Simulation summary

* IGZO (InGaZnO₄) (No. 10), H–F complex (Hᵢ–Fᵢ), ordered cations, spin moment of 1 μB in the +1 charge state and 0 μB in the 0 charge state: DD-r2SCAN (remark: the same atoms are lower as another defect) mass-weighted displacement ΔQ between charge states +1 and 0 3.31 amu^½ Å, largest atom displacement on changing charge state, +1/0 0.28 Å
* monoclinic hafnia, Br replacing O, on O bonded to 3 Hf at 2.08 Å on average, magnetization 0 μB per cell at charge +1 and 1 μB per cell at charge 0: r2SCAN meta-GGA mass-weighted displacement ΔQ between charge states +1 and 0 2.08 amu^½ Å, largest atom displacement on changing charge state, +1/0 0.16 Å
* 4H-SiC (P63mc), Be on C's site, on the quasi-cubic site of C, net spin 0 μB at charge +2 and 1 μB at charge +1, in a metastable form at charge +1: HISS (remark: it has rearranged away from the named sites; one charge is never the lowest (negative U)) mass-weighted displacement ΔQ between charge states +2 and +1 1.56 amu^½ Å, largest atom displacement on changing charge state, +2/+1 0.16 Å
* substitutional Zn on an Al site near the amorphous Al₂O₃/amorphous InGaZn₄O₇ interface, within a-Al₂O₃, 5.2 Å beyond interface 1, first shell of 4 O: HSE06 hybrid DFT (remark: one site in one model; the glass itself may hold the carrier; this method missed its lab check; includes rebonding) mass-weighted displacement ΔQ between charge states +1 and -1 9.0 amu^½ Å
* an O vacancy near the interface of amorphous Al2O3 on β-Ga2O3(-201), 0.7 Å into the amorphous Al2O3 from interface 2, at a site bonded to 2 Al + 2 Ga: HSE06 hybrid DFT (remark: one site in one model; a lower structure may be missing; this method missed its lab check; includes rebonding) mass-weighted displacement ΔQ between charge states +2 and 0 6.1 amu^½ Å
* gallium nitride (GaN), H–vacancy complex (Hᵢ–V_N), N↑ − N↓ equivalent to 1 μB at q = +1 and 0 μB at q = 0: HISS (remark: one charge is never the lowest (negative U)) mass-weighted displacement ΔQ between charge states +1 and 0 3.41 amu^½ Å, largest atom displacement on changing charge state, +1/0 0.42 Å
* germanium (Ge), substitutional Au atom, N↑ − N↓ equivalent to 0 μB at q = -1 and 1 μB at q = -2: HSE06 hybrid DFT (remark: the spin is unsure) mass-weighted displacement ΔQ between charge states -1 and -2 2.43 amu^½ Å, largest atom displacement on changing charge state, -1/-2 0.09 Å
* zircon-type hafnium silicate, Hf vacancy, N↑ − N↓ equivalent to 1 μB at q = -3 and 0 μB at q = -4: HSE06 hybrid DFT (remark: one charge is never the lowest (negative U)) mass-weighted displacement ΔQ between charge states -3 and -4 2.62 amu^½ Å, largest atom displacement on changing charge state, -3/-4 0.17 Å
* O vacancy near the interface of Hf₀.₅Zr₀.₅O₂/SiO₂ on the (001) surface of Si, 1.8 Å into the amorphous Hf0.5Zr0.5O2 from interface 3, the second interface of SiO2 with Hf0.5Zr0.5O2, at a site bonded to 1 Hf + 1 Si: HSE06 hybrid DFT (remark: one site in one model; one charge is only metastable; not converged with the cell's size; this method missed its lab check; includes rebonding) mass-weighted displacement ΔQ between charge states +1 and 0 13.3 amu^½ Å
* interstitial oxygen near the interfaces of a HfO₂/SiO₂ bilayer dielectric on Si(001), in amorphous SiO₂, 1.1 Å from interface 1 (SiO₂ on the top Si(001) surface), bonded to 2 Si for q = 0 and 2 Si for q = -2: HSE06 hybrid DFT (remark: one site in one model; one charge is only metastable; the defect moves or rebonds away from this site; not converged with the cell's size; its depth differs with its charge; this method missed its lab check; includes rebonding) mass-weighted displacement ΔQ between charge states 0 and -1 20.5 amu^½ Å
* alpha-aluminum oxide (No. 167), Fe replacing Al, total spin moment of 2 μB in the +1 charge state and 3 μB in the 0 charge state, with a metastable structure in the 0 charge state: HISS (remark: a lower electronic state was found) mass-weighted displacement ΔQ between charge states +1 and 0 1.39 amu^½ Å, largest atom displacement on changing charge state, +1/0 0.18 Å
* silicon (Si), Si–Sn complex (Siᵢ–Sn_Si), N↑ − N↓ equivalent to 0 μB at q = +2 and 1 μB at q = +1: HSE06 hybrid DFT (remark: one charge is never the lowest (negative U)) mass-weighted displacement ΔQ between charge states +2 and +1 2.49 amu^½ Å, largest atom displacement on changing charge state, +2/+1 0.40 Å